Computed values

Formula, Symmetry, Method, net magnetization [Bohr magnetons per atom]
rhombohedral Y4Se3S, R-3m, r2SCAN, 0.00